Computed values

hybrid DFT (HSE06) predicts that Sr2Ca2Mg2P2BiSb [Cm] has a volume of 29 Å³ per atom.

r2SCAN+D3(BJ)-ATM gives Ag2CuTaTe4 [P-42m] (external pressure of 6 GPa) (remark: without LO-TO splitting) a highest zone-center phonon frequency of 226 cm⁻¹.

PBEsol+DMFT predicts that Rb4NbO4 [C2/m] has a largest lasting moment of a d shell in the paramagnet of 0.832 μB and a largest instantaneous moment of a d shell of 1.568 μB.

hybrid DFT (HSE06) gives YScIn2N4 [C2/m] (+2.4% biaxial strain in the (001) plane, other dimensions held) a calculated smallest direct gap of 2.818 eV.

DFT-PBEsol gives NiSe6Br2 [P-1] (remark: doubtful: it includes the strain energy of another functional's geometry) a formation energy of -0.1 eV per atom.

AM05 predicts that Sr3S2Se [P-3m1] has a mean electron effective mass of 0.38 electron masses.

rVV10 gives GaB2As3 [Imm2] a formation energy of 0.0 eV per atom.

DFT-PBEsol predicts that ZnTaVO6 [P1] (remark: doubtful) has a hole mass (harmonic mean over directions) of 3.233 m_e.